Calculated properties

| crystal | symmetry | system | theory | remark | result |
|---|---|---|---|---|---|
| zinc-blende InSb | No. 216 | cadmium dopant on an indium site, each chemical potential set to the energy per atom of the pure element | rev-vdW-DF2 with HSE06 band edges | an unsure finite-size correction; not checked against measurements | ΔH_f (E_F = E_VBM + E_g/2) 0.47 eV; thermodynamically stable charge state at E_F = E_VBM + E_g/2 -1 e |
| SiH2(NEt2)2 adsorbed on Ge(100)-(2×1), with one OH and one H on each dimer, and every OH on the same side of the row | - | coverage 0.39 per nm², intact | r2SCAN+rVV10 | at best metastable, as a reacted form is lower in r2SCAN+rVV10 | Bader charge on the adsorbate (net, positive for electron loss) 0.06 e; vacuum energy level shift on adsorption -0.30 eV |
| wurtzite AlN | No. 186 | oxygen dopant on a nitrogen site neighboring a zirconium dopant on an aluminum site, charge +1, spin 1/2, about Cs symmetry, nucleus: Al with 4 N at 1.86 to 1.90 Å, 3.19 Å from the atom with the most spin, mean of 2 alike | r2SCAN on HSE06 geometries | the isotropic part lacks core polarization | ²⁷Al isotropic hyperfine coupling constant 16.5 MHz; b(²⁷Al) = (A_∥ − A_iso)/2 1.22 MHz |
| amorphous In-Ga oxide (In:Ga = 1:5) | - | O atom (bonded to 3 Ga; 2.92 Å from the defect) at an O vacancy (charge 0; the missing O was bonded to 3 Ga; nearest metals Ga at 1.5 Å, Ga at 1.8 Å, Ga at 2.4 Å, Ga at 2.9 Å and In at 3.6 Å) | LAK on r2SCAN geometries | such values missed their lab check; a learned potential made the glass | C_Q(¹⁷O) 4.87 MHz |
| H adatom on Si-precovered tetragonal WSi2(112) (Si termination plus 9.6 Si adatoms/nm²) | - | slab cell with a surface area of 1.24 nm² | optB88-vdW//rev-vdW-DF2 | the same calculation in rev-vdW-DF2 missed its lab check on clean surfaces; the surface itself rearranges | formation energy relative to H2(g) -0.36 eV; adsorption energy difference from the bare surface (positive if weaker) 0.22 eV |
| In-Ga-O in the amorphous phase (In:Ga at. ratio 1:1) | - | In atom (with a share of the trapped electrons; neighbours O at 2.18, 2.20, 2.27 and 2.33 Å; nearest metal Ga at 2.60 Å; 2.45 Å from the defect) at interstitial H (charge -1; as a hydroxyl; nearest metals In at 2.4 Å, Ga at 2.6 Å, In at 2.8 Å, Ga at 3.1 Å and Ga at 3.3 Å) | HSE06 ΔSCF on r2SCAN geometries | not checked against measurements; a learned potential made the glass; metals trap two of the electrons, and in HSE06 such forms are almost never as stable as charge +1; without the cell's charged background, about 0.2 eV higher per unit of positive charge | indium 3d core-level binding energy minus its mean value in the film without defects -0.23 eV |
| Mo3Si | No. 223 | aluminum dopant on a silicon site | r2SCAN | not checked against measurements | dissolution energy of Al with elemental bulk Al and Si as reference states 0.22 eV |
| In-Ga-O in the amorphous phase (In:Ga at. ratio 2:1) | - | Ga atom (bonded to 4 O; 2.70 Å from the defect) at interstitial H (charge +1; as a hydroxyl; nearest metals In at 2.3 Å, Ga at 2.4 Å, Ga at 2.7 Å, In at 3.0 Å and In at 3.2 Å) | r2SCAN | such values missed their lab check; a learned potential made the glass | nuclear quadrupole coupling constant C_Q of ⁷¹Ga -19.3 MHz; asymmetry parameter η of the electric field gradient tensor 0.46 |
| MgAl2O4 (amorphous) | - | one H2O molecule | transition-state theory on rev-vdW-DF2 on r2SCAN+rVV10 geometries | not checked against measurements; a learned potential made the glass; for the intact gas, which may also react with the glass; may be too low, as a cell with no path isn't counted; uncertain by an order of magnitude or more; a real film may be far more permeable; in some cells the gas reacts beyond the saddle | common logarithm of the infinite-dilution permeability in mol m⁻¹ s⁻¹ Pa⁻¹ at T = 25 °C (median of 2 supercells) -60.7; common logarithm of the infinite-dilution permeability in mol m⁻¹ s⁻¹ Pa⁻¹ at T = 200 °C (median of 2 supercells) -44.4; common logarithm of the infinite-dilution permeability in mol m⁻¹ s⁻¹ Pa⁻¹ at T = 400 °C (median of 2 supercells) -36.1 |
| single Bi adatom at a densely packed step edge of Mo(110) | - | - | transition-state theory on PBEsol with r2SCAN+rVV10's prefactor | the same calculation in r2SCAN+rVV10 missed its lab check on barriers | terrace hopping rate per path at 25 °C 2900 s⁻¹; terrace hopping rate per path at 100 °C 160000 s⁻¹; terrace hopping rate per path at 250 °C 1.6e+07 s⁻¹; terrace hopping rate per path at 400 °C 2e+08 s⁻¹ |
| Pd(111) slab, initially bare, with F surface coverage of 11.4 atoms per square nanometre | - | reaction F(g) → F(surface), 0.79 nm² slab cell | RPBE//r2SCAN+rVV10 | r2SCAN+rVV10 missed its lab check; a rebuilt layer, which a real surface needn't reach; its electronic state is in doubt; r2SCAN+rVV10's magnetism here may be an artefact | average reaction energy from zero to this coverage -2.64 eV |
| 6-atom niobium nucleus on the clean ZrN(100) surface | - | unreacted with the surface | r2SCAN+rVV10 | this method missed its lab check; the program warned about an electronic state | energy of the non-flat (heaped or upright) geometry referenced to the flat-lying geometry 1.05 eV |